Simulation summary

* Re in P6₃/mmc, hexagonal, decohesion between adjacent (101̄0) planes, cut between atomic planes 1.59 Å apart: r²SCAN (remark: in r2SCAN the structure is unstable, or nearly so, even before it's strained) unrelaxed separation energy at an opening displacement of 1.05 Å 3.629 J m⁻², unrelaxed separation energy at an opening displacement of 1.4 Å 4.581 J m⁻², unrelaxed separation energy at an opening displacement of 1.9 Å 5.492 J m⁻², unrelaxed separation energy at an opening displacement of 2.6 Å 6.122 J m⁻², unrelaxed separation energy at an opening displacement of 3.6 Å 6.430 J m⁻², energy per unit area to pull the two halves far apart without relaxation 6.525 J m⁻²
* TaN in P6̄m2, hexagonal, cleavage fracture along a (101̄0) sheet of B_i defects, WC-type structure, 2.95 B per nm² or 1 per 4 primitive cells of the plane, neutral cell, cut between atomic planes 1.70 Å apart, with N outermost on one side and Ta on the other: r²SCAN (remark: r2SCAN probably overstates the clean faces' magnetism) unrelaxed separation energy at an opening displacement of 0.25 Å 0.814 J m⁻², unrelaxed separation energy at an opening displacement of 0.45 Å 1.961 J m⁻², unrelaxed separation energy at an opening displacement of 0.65 Å 3.089 J m⁻², unrelaxed separation energy at an opening displacement of 0.9 Å 4.237 J m⁻², unrelaxed separation energy at an opening displacement of 1.4 Å 5.295 J m⁻², unrelaxed separation energy at an opening displacement of 2.2 Å 5.709 J m⁻²
* Co in P6₃/mmc, hexagonal, brittle cleavage along a (0001) sheet of Hf solutes occupying Co lattice sites, 4.78 Hf per nm² or 1 per 4 primitive cells of the plane, neutral cell, cut between atomic planes 1.98 Å apart: GGA-PBEsol unrelaxed separation energy at an opening displacement of 0.25 Å 0.377 J m⁻², unrelaxed separation energy at an opening displacement of 0.45 Å 0.978 J m⁻², unrelaxed separation energy at an opening displacement of 0.56 Å 1.344 J m⁻², unrelaxed separation energy at an opening displacement of 0.65 Å 1.645 J m⁻², unrelaxed separation energy at an opening displacement of 0.9 Å 2.428 J m⁻², unrelaxed separation energy at an opening displacement of 1.4 Å 3.609 J m⁻²
* CaO in Fm3̄m, cubic, decohesion between adjacent (100) planes, cut between atomic planes 2.40 Å apart, with Ca and O outermost on both sides: r²SCAN unrelaxed separation energy at an opening displacement of 1.4 Å 1.262 J m⁻², unrelaxed separation energy at an opening displacement of 1.9 Å 1.441 J m⁻², unrelaxed separation energy at an opening displacement of 2.6 Å 1.547 J m⁻², unrelaxed separation energy at an opening displacement of 3.6 Å 1.590 J m⁻², energy per unit area to pull the two halves far apart without relaxation 1.600 J m⁻²
* InAs in F-43m, cleavage on the (100) plane, cut between atomic planes 1.53 Å apart, with In outermost on one side and As on the other: r²SCAN unrelaxed separation energy at an opening displacement of 1.4 Å 2.037 J m⁻², unrelaxed separation energy at an opening displacement of 1.9 Å 2.517 J m⁻², unrelaxed separation energy at an opening displacement of 2.6 Å 2.800 J m⁻², unrelaxed separation energy at an opening displacement of 3.6 Å 2.932 J m⁻²
* AlN in P6₃mc, hexagonal, brittle cleavage along a (101̄0) sheet of C solutes occupying Al lattice sites, wurtzite structure, 1.62 C per nm² or 1 per 4 primitive cells of the plane, neutral cell, cut between atomic planes 1.79 Å apart, with Al and N outermost on both sides: r²SCAN unrelaxed separation energy at an opening displacement of 0.25 Å 0.609 J m⁻², unrelaxed separation energy at an opening displacement of 0.41 Å 1.313 J m⁻², unrelaxed separation energy at an opening displacement of 0.45 Å 1.499 J m⁻², unrelaxed separation energy at an opening displacement of 0.65 Å 2.374 J m⁻², unrelaxed separation energy at an opening displacement of 0.9 Å 3.222 J m⁻², unrelaxed separation energy at an opening displacement of 1.4 Å 4.405 J m⁻²
* FePt in P4/mmm, tetragonal, decohesion between adjacent (001) planes, L10 structure, cut between atomic planes 1.86 Å apart, with Fe outermost on one side and Pt on the other: GGA-PBEsol unrelaxed separation energy at an opening displacement of 1.4 Å 3.806 J m⁻², unrelaxed separation energy at an opening displacement of 1.9 Å 4.557 J m⁻², unrelaxed separation energy at an opening displacement of 2.6 Å 5.031 J m⁻², unrelaxed separation energy at an opening displacement of 3.6 Å 5.211 J m⁻², energy per unit area to pull the two halves far apart without relaxation 5.253 J m⁻²
* NiSi in Pnma, orthorhombic, decohesion between adjacent (100) planes, MnP-type structure, axes b < a < c, cut between atomic planes 0.73 Å apart, with Si outermost on both sides: r²SCAN unrelaxed separation energy at an opening displacement of 0.15 Å 0.138 J m⁻², unrelaxed separation energy at an opening displacement of 0.3 Å 0.493 J m⁻², unrelaxed separation energy at an opening displacement of 0.45 Å 0.969 J m⁻², unrelaxed separation energy at an opening displacement of 0.6 Å 1.492 J m⁻², unrelaxed separation energy at an opening displacement of 0.8 Å 2.178 J m⁻², unrelaxed separation energy at an opening displacement of 1.05 Å 2.936 J m⁻²
* Rh in Fm3̄m, cubic, brittle cleavage along a (111) sheet of Ir solutes occupying Rh lattice sites, 4.0 Ir per nm² or 1 per 4 primitive cells of the plane, neutral cell, cut between atomic planes 2.19 Å apart: r²SCAN energy per unit area to pull the two halves far apart without relaxation 4.698 J m⁻²
* Mo in Im3̄m, cubic, brittle cleavage along a (100) sheet of Al solutes occupying Mo lattice sites, 2.52 Al per nm² or 1 per 4 primitive cells of the plane, neutral cell, cut between atomic planes 1.58 Å apart: r²SCAN (remark: r2SCAN probably overstates the clean faces' magnetism) unrelaxed separation energy at an opening displacement of 0.25 Å 0.439 J m⁻², unrelaxed separation energy at an opening displacement of 0.45 Å 1.140 J m⁻², unrelaxed separation energy at an opening displacement of 0.65 Å 1.943 J m⁻², unrelaxed separation energy at an opening displacement of 0.9 Å 2.932 J m⁻², unrelaxed separation energy at an opening displacement of 1.4 Å 4.510 J m⁻², unrelaxed separation energy at an opening displacement of 2.2 Å 5.924 J m⁻²
* Hf in P6₃/mmc, hexagonal, decohesion between adjacent (101̄0) planes, cut between atomic planes 1.84 Å apart: r²SCAN (remark: r2SCAN probably overstates the clean faces' magnetism) unrelaxed separation energy at an opening displacement of 0.15 Å 0.075 J m⁻², unrelaxed separation energy at an opening displacement of 0.3 Å 0.273 J m⁻², unrelaxed separation energy at an opening displacement of 0.45 Å 0.549 J m⁻², unrelaxed separation energy at an opening displacement of 0.6 Å 0.857 J m⁻², unrelaxed separation energy at an opening displacement of 0.72 Å 1.112 J m⁻², unrelaxed separation energy at an opening displacement of 0.8 Å 1.282 J m⁻²
* InP in F4̄3m, cubic, decohesion between adjacent (111) planes, cut between atomic planes 2.56 Å apart, with In outermost on one side and P on the other: r²SCAN (remark: may depend on the slab's thickness) energy per unit area to pull the two halves far apart without relaxation 2.619 J m⁻²
* TiN in Fm3̄m, cubic, brittle cleavage along a (100) sheet of Si solutes occupying N lattice sites, 2.79 Si per nm² or 1 per 4 primitive cells of the plane, neutral cell, cut between atomic planes 2.12 Å apart, with Ti and N outermost on both sides: r²SCAN unrelaxed separation energy at an opening displacement of 2.2 Å 2.748 J m⁻², energy per unit area to pull the two halves far apart without relaxation 3.028 J m⁻²
* CdSe in P63mc, cleavage on the (10-10) plane, wurtzite structure, cut between atomic planes 2.50 Å apart, with Cd and Se outermost on both sides: r²SCAN unrelaxed separation energy at an opening displacement of 1.05 Å 0.698 J m⁻², unrelaxed separation energy at an opening displacement of 1.4 Å 0.870 J m⁻², unrelaxed separation energy at an opening displacement of 1.9 Å 1.017 J m⁻², unrelaxed separation energy at an opening displacement of 2.6 Å 1.113 J m⁻², unrelaxed separation energy at an opening displacement of 3.6 Å 1.157 J m⁻², energy per unit area to pull the two halves far apart without relaxation 1.176 J m⁻²